[r2SCAN+rVV10] Ge₄SeS₃ in P1̄, I substitutional on Se (ISe), an ordered alloy: net atomic charge of I from Bader analysis, defect charge state +1 = -0.32 e
[r2SCAN+rVV10] 2H-molybdenum diselenide, I substitutional on Se (ISe): net atomic charge of I from Bader analysis, defect charge state +1 = -0.16 e, net atomic charge of I from Bader analysis, defect charge state 0 = -0.23 e, net atomic charge of I from Bader analysis, defect charge state -1 = -0.29 e
[r2SCAN+rVV10] Al₄Sb₃As in P4̄3m, I substitutional on As (IAs), an ordered alloy: net atomic charge of I from Bader analysis, defect charge state +2 = -0.79 e, net atomic charge of I from Bader analysis, defect charge state +1 = -0.79 e, net atomic charge of I from Bader analysis, defect charge state 0 = -0.80 e